Formula & Symmetry & Case & experimental value & Theory & Theoretical band gap [eV] \\
\hline
LiNbO3-type ZnPbO₃ & R3c, No. 161 & - & - & r²SCAN50 & 4.77 \\
CaMg₂Cd₃ & P4/mmm, No. 123 & - & - & DFT (r2SCAN) & 0.00 \\
Sr₄SbTe₂Cl & I4/mmm, No. 139 & (100) in-plane biaxial strain of +2.4%, no out-of-plane cell relaxation & - & DFT-PBEsol & 1.10 \\
Nb₃Al₅ & Cmmm, No. 65 & - & - & DFT (LDA) & 0.00 \\
half-Heusler CuMgBi & - & under 3 GPa & - & DFT (r2SCAN) & 0.00 \\
MoNi3 & Pm-3n & - & - & HISS & 0.00 \\
In₅PAs₃Sb & R3m, No. 160 & - & - & HISS+SOC & 0.00 \\
MnCoPtAl & F4̄3m, No. 216 & - & - & PBEsol+DMFT & 0.00 \\
CsKBrI & R3m, No. 160 & +2% strain applied along the [0001] axis & - & SCAN+rVV10 & 4.23 \\
BaSr₂Sb₂ & P3̄m1, No. 164 & - & - & DFT-PBEsol & 0.39 \\
Ba₃PtN & Pm3̄m, No. 221 & - & - & vdW-DF-cx & 0.00 \\
CaGeI4 & C2/m & - & - & RS-DDH & 3.44 \\
KSnS₃ & P1̄, No. 2 & - & - & rVV10 & 1.39 \\
LiInTe₂ & P3m1, No. 156 & - & LiInTe2 (chalcopyrite, I-42d): band gap = 1.46 eV & hybrid DFT (HSE06) & 1.01 \\
Li5NBr2 & Immm & - & - & hybrid DFT (HSE06) & 3.40 \\
Ti₆Al₃C₂N & Cm, No. 8 & - & - & AM05 & 0.00 \\
YRhC₂ & Amm2, No. 38 & [010] axis strained by +2%, remaining dimensions unchanged & - & hybrid DFT (HSE06) & 0.00 \\
MgCdZnTe2Se & C2 & - & - & hybrid DFT (HSE06) & 2.12 \\
SeTe₂ & P1, No. 1 & -1% isotropic strain within the (001) plane & - & HSE06+D3 & 1.09 \\
Sc₂InGaN₄ & P4mm, No. 99 & - & - & mBJ & 1.29 \\
BeH2 & I-42d & -3.6% uniaxial strain along [100], other dimensions held & - & RS-DDH & 6.76 \\
Sn₅Ge₂Pb₃ & Imm2, No. 44 & - & - & hybrid DFT (HSE06) & 0.00 \\
PbMg₂ZnSeTe₃ & Amm2, No. 38 & - & - & hybrid DFT (HSE06) & 0.49 \\
Na₂SnTeO₆ & R3, No. 146 & [0001] axis strained by +2%, remaining dimensions unchanged & - & DFT (r2SCAN) & 3.33 \\